Computed values

Within ωB97M-V with measured sublimation enthalpies and rev-vdW-DF2's formation energy of the solid, the reaction Sc(Me-amd)Cp2(g) + 4 SiH2I2(g) → ScSi(s) + 3 SiI2(g) + 6 C2H2(g) + 2 HCN(g) + 13/2 H2(g) + 2 I(g) (Me-amd: N,N'-dimethylacetamidinate) (remark: this method missed its lab check) is found to have a reaction enthalpy ΔH at T = 298 K of 24.80 eV.
Within ωB97M-V with measured sublimation enthalpies, the reaction Rh(acac)(cod)(g) + 1/2 CH3OH(g) → Rh(s) + cod(g) + Hacac(g) + 1/2 HCHO(g) (Hacac: acetylacetone (enol), acac: acetylacetonate, cod: 1,5-cyclooctadiene) (remark: this method missed its lab check) is found to have a reaction enthalpy ΔH at T = 298 K of -0.03 eV.
Within ωB97M(2) with measured sublimation enthalpies, the reaction Mo((CH3)3CN)2Cl2(g) + SiH4(g) → Mo(s) + 2 CH3C(CH2)CH3(g) + SiCl2(g) + 3 H2(g) + N2(g) (remark: the same calculation in ωB97M-V missed its lab check) is found to have a reaction enthalpy ΔH at T = 298 K of 1.74 eV.
Within ωB97M-V with measured sublimation enthalpies, the reaction Pt(MeCp)(CH3)3(g) + CH3CH2OH(g) → Pt(s) + cyclo[C(CH2)CHCHCHCH](g) + CH3CHO(g) + 3 CH4(g) (remark: this method missed its lab check) is found to have a reaction enthalpy ΔH at T = 298 K of -1.65 eV.
Within ωB97M-V with measured sublimation enthalpies and rev-vdW-DF2's formation energy of the solid, the reaction Mo((CH3)3CN)2(N(CH3)2)2(g) + 3 SiH2I2(g) → MoSi2(s) + 2 (CH3)3CNH2(g) + 2 CH3NCH2(g) + SiI2(g) + 4 HI(g) (remark: this method missed its lab check) is found to have a reaction enthalpy ΔH at T = 298 K of 1.46 eV.
the reaction NiCp2(g) + 5 AlH3(N(CH3)3)(g) → NiAl3(s) + 2 AlCp(g) + 5 N(CH3)3(g) + 15/2 H2(g) was studied in ωB97M-V with measured sublimation enthalpies and rev-vdW-DF2's formation energy of the solid (remark: this method missed its lab check), where its reaction enthalpy ΔH at T = 298 K equals -0.45 eV.
the reaction Ru(tmm)(CO)3(g) + 11 H2O(g) → Ru(s) + 7 CO2(g) + 14 H2(g) (tmm: trimethylenemethane) was studied in ωB97M(2) with measured sublimation enthalpies (remark: the same calculation in ωB97M-V missed its lab check), where its reaction enthalpy ΔH at T = 298 K equals 3.36 eV.
Within CCSD(T) with measured sublimation enthalpies and rev-vdW-DF2's formation energy of the solid, 5 Mo(CO)₆(g) + Si₃H₈(g) → Mo₅Si₃(s) + 30 CO(g) + 4 H₂(g) is found to have a reaction enthalpy ΔH at T = 298 K of 8.69 eV.